Calculated properties

Crystal	Symmetry	Method	Remark	Result	expt.
nickel(III) oxide (Ni2O3)	R-3	r²SCAN+rVV10	-	calculated least direct gap 0.91 eV	-
Cs2Au2Bi	C2/c	HSE06 hybrid DFT	-	calculated least direct gap 1.89 eV	-
calcium carbonate (CaCO3)	Pna21	HSE06 hybrid DFT	-	calculated least direct gap 7.08 eV	-
NaLi(BF4)2	P-4n2	r²SCAN0	-	calculated least direct gap 11.76 eV; density 2.27 g/cm³; energy above competing phases 11 meV/atom	-
Li2AlCrO4	R-3m	HSE06 hybrid DFT	-	calculated least direct gap 5.17 eV; density 3.88 g/cm³	-
MgWN2	P63/mmc	r²SCANh	-	calculated least direct gap 2.41 eV; calculated band gap with spin-orbit coupling 1.61 eV; density 10.21 g/cm³; energy above competing phases -214 meV/atom	-
Sm2Ti2O5S2	I4/mmm	HSE06 hybrid DFT	4f levels left out	calculated least direct gap 1.92 eV	band gap = 2.0 eV (approximate value)
KSc(C2O4)2·2H2O	P6222	HSE06 hybrid DFT	-	calculated least direct gap 5.20 eV	-
B2 cesium fluoride	-	r²SCAN0	-	calculated least direct gap 9.20 eV; density 5.32 g/cm³; energy above competing phases 76 meV/atom	CsF (Fm-3m): density = 4.64 g/cm³ (single crystal)
Li2BaZnAs2	C2/m	DFT (PBE)	-	calculated least direct gap 0.72 eV	-
cesium hexachloroiridate(IV) (Cs2IrCl6)	I4/mmm	r²SCAN+rVV10	-	calculated least direct gap 0.21 eV	-
Li2MnF6	P42/mnm	r²SCANh	-	calculated least direct gap 4.74 eV; density 3.37 g/cm³	-